Computed values

With DFT-r2SCAN, we obtain for the (010) surface of AlSb (space group Cm, monoclinic) (4.8 Å thick) an E$_{vac}$ − E$_{F}$ of 3.88 eV. As measured, AlSb (zincblende, F-43m) has a work function of 4.86 eV. Calculations on the (001) surface of Hf$_{2}$RuAu$_{6}$ (space group C2/m, monoclinic) (12.4 Å thick) with MVS yield an E$_{vac}$ − E$_{F}$ of 4.43 eV. With DFT-PBEsol, we obtain for a (100)-oriented slab of BaMgAu$_{2}$Zn (~9 Å thick, outermost Au replaced by Cd) an E$_{vac}$ − E$_{F}$ of 3.18 eV. Calculations on the (010) surface of Ni$_{2}$AuAgSn$_{4}$ (space group C2/m, monoclinic) (8.2 Å thick) with DFT-r2SCAN yield an E$_{vac}$ − E$_{F}$ of 4.60 eV. With DFT-r2SCAN, we obtain for the (100) surface of MgLa$_{2}$N$_{2}$ (space group I4/mmm, tetragonal) (9.3 Å thick) an E$_{vac}$ − E$_{F}$ of 2.50 eV. With DFT-HSE06, we obtain for the (111) surface of La$_{6}$NiSn$_{2}$ (space group Fm$\bar{3}$m, cubic) (11.7 Å thick) an E$_{vac}$ − E$_{F}$ of 2.69 eV. With DFT-HSE06, we obtain for the (100) surface of BaSr$_{3}$Pd (space group I4mm, tetragonal) (9.1 Å thick) an E$_{vac}$ − E$_{F}$ of 2.53 eV. With DFT-PBEsol, we obtain for the (101) surface of Fe$_{5}$Al$_{4}$Si (space group P4/mmm, tetragonal) (5.5 Å thick) an E$_{vac}$ − E$_{F}$ of 4.06 eV. With rev-vdW-DF2, we obtain for the (100) surface of HfTaSi (space group P4/nmm, tetragonal) (7.6 Å thick) an E$_{vac}$ − E$_{F}$ of 4.39 eV. With DFT-HSE06, we obtain for a (001)-oriented slab of BaMgAg (roughly 9 angstroms thick, using the ordered phase's crystallographic axes, outermost barium atoms replaced by europium) an E$_{vac}$ − E$_{F}$ of 2.57 eV. With DFT-r2SCAN, we obtain for a (100) film of Ta3W2Mo (about 8 Å thick (on the ordered crystal's own axes), with Nb for the outermost W) an E$_{vac}$ − E$_{F}$ of 3.66 eV. With DFT-PBEsol, we obtain for the (110) surface of TiAuCuIn (space group F$\bar{4}$3m, cubic) (4.5 Å thick) an E$_{vac}$ − E$_{F}$ of 4.37 eV. Calculations on the (101) surface of Ag4Cu (space group I4/m) (10.0 Å film) with DFT-HSE06 yield an E$_{vac}$ − E$_{F}$ of 3.87 eV. With DFT-HSE06, we obtain for the (010) surface of Sc2PtPdGa4 (space group Amm2) (10.6 Å film) an E$_{vac}$ − E$_{F}$ of 4.38 eV. With DFT-PBEsol, we obtain for a (001) film of FeAs (about 9 Å thick, with Bi for the outermost As) an E$_{vac}$ − E$_{F}$ of 4.30 eV. Calculations on the (11-20) surface of Fe5Co (space group P-3m1) (7.9 Å film) with DFT-r2SCAN yield an E$_{vac}$ − E$_{F}$ of 4.93 eV. With DFT-HSE06, we obtain for the (11-20) surface of Zr3TiAs4 (space group P3m1) (5.6 Å film) an E$_{vac}$ − E$_{F}$ of 4.07 eV. Calculations on the (101) surface of IrAuSn4 (space group P4/mmm) (15.0 Å film) with HISS yield an E$_{vac}$ − E$_{F}$ of 4.34 eV. With DFT-PBEsol, we obtain for the (001) surface of CaMg4Ag2 (space group P42/mnm) (11.3 Å film) an E$_{vac}$ − E$_{F}$ of 3.72 eV. With rev-vdW-DF2, we obtain for the (110) surface of Ti$_{2}$TaMn (space group P4/mmm, tetragonal) (4.2 Å thick) an E$_{vac}$ − E$_{F}$ of 4.40 eV. Calculations on a Te$_\text{Br}$ center in a sheet of LuOBr (12.5% Te doping) with DFT-HSE06 (remark: doubtful) yield an E$_{vac}$ − E$_{F}$ of 5.77 eV. Calculations on a (110) film of RuPt3 (about 10 Å thick ({100} on the underlying cubic axes)) with DFT-HSE06 yield an E$_{vac}$ − E$_{F}$ of 5.50 eV. With DFT-r2SCAN, we obtain for the (100) surface of Ti6RhCu (space group I4/mmm) (8.5 Å film) an E$_{vac}$ − E$_{F}$ of 4.06 eV. Calculations on the (110) surface of ZrTiPd$_{2}$ (space group P4/mmm, tetragonal) (8.7 Å thick) with DFT-HSE06 yield an E$_{vac}$ − E$_{F}$ of 3.82 eV. Calculations on the (010) surface of ZrNi$_{5}$B$_{2}$ (space group Immm, orthorhombic) (15.2 Å thick) with r2SCAN+rVV10 yield an E$_{vac}$ − E$_{F}$ of 4.18 eV. Calculations on a (100)-oriented slab of VGeSb (roughly 7 angstroms thick, using the ordered phase's crystallographic axes, outermost vanadium atoms replaced by tantalum) with DFT-PBEsol yield an E$_{vac}$ − E$_{F}$ of 4.39 eV. With DFT-HSE06, we obtain for the (100) surface of Cu2NiAsS4 (space group I-42m) (13.0 Å film) an E$_{vac}$ − E$_{F}$ of 5.39 eV. Calculations on the (110) surface of Mg$_{2}$AuSn (space group P4/mmm, tetragonal) (13.8 Å thick) with DFT-HSE06 yield an E$_{vac}$ − E$_{F}$ of 3.91 eV. Calculations on the (110) surface of NbNi$_{2}$ (space group Cmcm, orthorhombic) (7.7 Å thick) with DFT-PBEsol yield an E$_{vac}$ − E$_{F}$ of 3.76 eV. With vdW-DF3-opt1, we obtain for the (100) surface of Mg$_{3}$ZnGa$_{4}$ (space group Immm, orthorhombic) (7.5 Å thick) an E$_{vac}$ − E$_{F}$ of 3.60 eV. With DFT-PBEsol, we obtain for the (10$\bar{1}$0) surface of Sc$_{4}$RuCu$_{2}$Ga (space group R$\bar{3}$m, rhombohedral) (3.9 Å thick) an E$_{vac}$ − E$_{F}$ of 3.21 eV. With DFT-r2SCAN, we obtain for the (110) surface of ScNbRuRh (space group F$\bar{4}$3m, cubic) (6.7 Å thick) an E$_{vac}$ − E$_{F}$ of 4.25 eV.